{"formula": "monoclinic K2Ge3Cl8", "sg": "C2/m, #12", "xc": "r2SCAN+rVV10", "n-type DOS effective mass [m_e]": 0.81, "effective DOS N_c (T = 300 K) [cm^-3]": 1.8e+19, "E_CB2 − E_CB1 [eV]": 0.82, "effective mass of holes [m_e]": 4.8, "hole DOS effective mass [m_e]": 8.8, "hole effective density of states (Nv) at 300 K [cm^-3]": 6.5e+20}
{"formula": "La3In2Al4", "sg": "C2/m", "xc": "r²SCAN", "CIE 1976 lightness": 73, "CIELAB a*": 2, "b* value": -2, "C* value in CIELAB color space": 2}
{"formula": "tetragonal BaCa2Cu", "sg": "P4/mmm, #123", "xc": "r²SCAN", "V/N [A^3/atom]": 35.7}
{"formula": "monoclinic BaAgF4", "sg": "C2/c, #15", "xc": "r²SCAN", "magnetic moment [μB/atom]": 0.17}
{"formula": "C17H16O4S2", "sg": "C2/c", "xc": "r2SCAN+rVV10 shifted to the HSE06 gap", "direct absorption onset at α = 1 μm⁻¹ [eV]": 3.66, "theoretical E_onset − E_g [eV]": 0.04, "direct absorption onset at α = 10 μm⁻¹ [eV]": 3.87, "direct optical absorption coefficient α at λ = 589 nm [per μm]": 0.00, "ideal solar cell efficiency η (thickness L = 0.5 μm, direct absorption) [%]": 0.7}
{"formula": "monoclinic CsGeClF2", "sg": "P21/m, #11", "xc": "r2SCAN+rVV10", "average atomic basin volume of cesium from Bader analysis [Å3]": 36.7, "average atomic basin volume of germanium from Bader analysis [Å3]": 19.5, "average atomic basin volume of chlorine from Bader analysis [Å3]": 31.3, "average atomic basin volume of fluorine from Bader analysis [Å3]": 17.4}
{"formula": "triclinic BaCoS2", "sg": "P-1, #2", "xc": "r²SCAN", "bulk/shear modulus ratio": 2.19, "longitudinal sound velocity v_L [km s⁻¹]": 4.29, "S-wave velocity V_S [km s⁻¹]": 2.29, "average acoustic velocity [km s⁻¹]": 2.55, "Debye temperature (Θ_D) [K]": 267, "lower limit of lattice thermal conductivity [W/mK]": 0.61}
{"formula": "hexagonal Ag2P3O9", "sg": "P63/mcm, #193", "xc": "r²SCAN", "worst-axis resistivity scaling figure of merit ρ_0 × λ [×10⁻¹⁶ Ω m²]": 200, "spin polarization P of the electric current [%]": -100}
{"formula": "orthorhombic CaB12C2", "sg": "Imma, #74", "xc": "HSE06", "theoretical direct band gap [eV]": 2.60, "theoretical band gap including spin-orbit coupling [eV]": 2.23}
{"formula": "monoclinic PtAgSb6", "sg": "C2/m, #12", "xc": "r2SCAN+rVV10", "worst-axis resistivity scaling figure of merit ρ_0 × λ [×10⁻¹⁶ Ω m²]": 30.5}
{"formula": "Ca3PaPu2N6", "sg": "C2/m", "xc": "r²SCAN", "number of 5f electrons per plutonium atom in filled states": 5.0, "Pu 5f-band center vs. E_F (occupied states) [eV]": -1.45, "number of 2p electrons per nitrogen atom in filled states": 4.1, "N 2p-band center vs. E_F (occupied states) [eV]": -2.96}
{"formula": "tetragonal Y2RuSnC", "sg": "P4/mmm, #123", "xc": "HSE06", "theoretical electronic band gap [eV]": 0.00}
{"formula": "orthorhombic Rb2VO(P2O7)", "sg": "Pnma, #62", "xc": "r2SCAN+U", "hole eff. mass (c direction) [m_e]": 7.2, "hole eff. mass (b direction) [m_e]": 14}
{"formula": "orthorhombic La3Sc4Ga4", "sg": "Immm, #71", "xc": "r²SCAN", "magnetic moment [μB/atom]": 0.20}
{"formula": "monoclinic CaAu11In", "sg": "C2/m, #12", "xc": "r²SCAN", "number of 5d electrons per gold atom in filled states": 9.8, "Au 5d-band center vs. E_F (occupied states) [eV]": -4.39, "number of 5s electrons per indium atom in filled states": 1.3, "In 5s-band center vs. E_F (occupied states) [eV]": -6.75, "number of 5p electrons per indium atom in filled states": 2.6, "In 5p-band center vs. E_F (occupied states) [eV]": -4.17}
{"formula": "orthorhombic Rb2CrO4", "sg": "Pnma, #62", "xc": "r²SCAN", "C44 [GPa]": 10.1, "C55 [GPa]": 16.3, "C66 [GPa]": 14.4}